DFT results

At the TPSSh level, Ga23GeSe12S12 (space group P31m) shows a highest spin moment of any atom of 0.167 Bohr magnetons.
At the M06-SX level, a neutral N monovacancy (VN) (site 1 of 2) in GeNO2 (space group Pm, monoclinic) (32 atoms/cell) (remark: doubtful: differences from other cells or methods may come from unequal k-meshes, smearings or other settings) shows a highest spin moment of any atom of 2.030 Bohr magnetons.
According to r2SCAN+D3(BJ), a 2D form of HfZrVS6 (space group Cm, monoclinic) (2-layer) has a highest spin moment of any atom of 1.081 Bohr magnetons.
At the SOGGA level, U3Pd3Sb4 (space group I-43d, cubic) shows a highest spin moment of any atom of 2.010 Bohr magnetons.
According to HISS, Sr2Mn2SnO8 (110) (space group C2/m, monoclinic) (film thickness 10.4 Å) has a highest spin moment of any atom of 2.780 Bohr magnetons.
At the PBEsol level, PaCl4 (001) (space group I4_1/amd, tetragonal) (film thickness 9.4 Å) shows a highest spin moment of any atom of 0.973 Bohr magnetons.
According to r2SCAN+rVV10, LaMnO3 (space group Pnma, orthorhombic) has a highest spin moment of any atom of 3.543 Bohr magnetons. In experiments on it, the ordered moment is 3.7 μB (for Mn).
According to HSEsol, Ba2SrFeO6 (100) (space group I4/m, tetragonal) (film thickness 11.8 Å) has a highest spin moment of any atom of 2.723 Bohr magnetons.